Computed values

Calculations on an O vacancy defect neighboring C substituting for O (Vac_{O}–C_{O}) in bixbyite indium oxide (Ia-3) (charge +1, spin 1/2, about C1 symmetry, nucleus: In with 1 C at 2.11 Å and 4 O at 2.11 to 2.26 Å, 2.11 Å from the atom with the most spin) with PBEsol on HSE06 geometries (remark: this charge is never the stable one; the isotropic part lacks core polarization) yield an A_iso(¹¹⁵In) of -292 MHz and an axial component of the ¹¹⁵In hyperfine tensor, (A∥ − a_iso)/2 of 3.64 MHz.

With HSE06 hybrid DFT, we obtain for a Zn vacancy defect neighboring Al substituting for Ga (Vac_{Zn}–Al_{Ga}) in IGZO (P2/m) (Ga and Zn ordered in rows, charge -1, spin 1/2, about C1 symmetry, nucleus: In with 6 O at 2.10 to 2.26 Å, 4.64 Å from the atom with the most spin) (remark: this charge is never the stable one; the isotropic part lacks core polarization) an A_iso(¹¹⁵In) of -16.1 MHz and an axial component of the ¹¹⁵In hyperfine tensor, (A∥ − a_iso)/2 of 0.50 MHz.